Calculated properties

At the HSE12 level, an atomically thin sheet of ScGe2Sb3Te8 (Cm) (1-layer-thick film) (remark: doubtful) shows an electron affinity of 4.41 eV.

According to PBEsol, the (11-20) surface of Cd2Hg2STe3 (R3m) (9.0 Å film) has an electron affinity of 4.29 eV.

At the rev-vdW-DF2 level, an atomically thin sheet of Ge2SSe (Pmc21) (1-layer-thick film) shows an electron affinity of 3.49 eV.

At the BLYP level, the (11-20) face of InGa4PSb4 (R3m) (d_slab = 8.6 Å) shows an electron affinity of 3.51 eV.

At the r2SCAN level, the (11-20) face of Sr2AsCl (R-3m) (d_slab = 11.1 Å) shows an electron affinity of 2.43 eV.

According to HSE06, the (010) face of In5N2P3 (Cm) (d_slab = 5.8 Å) has an electron affinity of 4.14 eV.

According to vdW-DF3-opt1, the (001) surface of BaSe3 (Cmcm) (8.8 Å film) has an electron affinity of 3.85 eV.

At the r2SCAN level, the (001) face of SnGeO4 (C2/m) (d_slab = 7.4 Å) shows an electron affinity of 5.50 eV.

At the HSEsol level, an atomically thin sheet of InSe2 shows an electron affinity of 4.83 eV.

According to HSE06, the (100) surface of YAgSe2 (P-421m) (13.2 Å film) has an electron affinity of 4.18 eV.

At the HSE06 level, the (100) face of β-silver gallium oxide (d_slab = 13.6 Å) shows an electron affinity of 4.77 eV.

According to r2SCAN, an atomically thin sheet of In2TeSe (P63mc) (2L) (remark: doubtful) has an electron affinity of 4.67 eV.

According to HSE12, a (111)-oriented slab of Cs2ThI6 (~14 Å thick, indexed on the ordered crystal's axes, outermost I replaced by Br) has an electron affinity of 1.90 eV.

At the WC level, the (11-20) face of MgZn2N2 (P-3m1) (d_slab = 9.9 Å) shows an electron affinity of 3.77 eV.

At the r2SCAN level, the (11-20) face of MgAuP (P3m1) (d_slab = 10.3 Å) shows an electron affinity of 4.59 eV.

According to r²SCAN+D3(BJ), the (001) face of scheelite-type scandium vanadate (d_slab = 7.9 Å) has an electron affinity of 5.36 eV.